a free-standing (001) film of 6 cation layers cut from polar orthorhombic (Pca21) ZrO2 (polar axis c, 1×2 cell, with 3 × (F⁻ added on the positive face and O replaced by F on the negative face) per 53 Å² cell) was studied in r2SCAN+rVV10 (remark: not checked against measurements; includes the effect of the field from its faces' net charge), where its half the slab's total excess 2D stress along the 5.06 Å lattice vector (tensile positive) equals 1.96 N/m, its excess stress per surface transverse to the 5.06 Å cell edge (positive values tensile) equals 0.84 N/m and its magnitude of the excess shear stress per face along the 5.06 Å cell edge equals 1.56 N/m.